Computed values

Formula  Space group  Theory  Remark  d33 coefficient for second-harmonic generation [pm/V]  d22 coefficient for second-harmonic generation [pm/V]  d31 coefficient for second-harmonic generation [pm/V]
ordered Mg0.5Cd0.5Te  #156  r2SCAN  signs depend on the cell's orientation  48.0  9.95  -7.72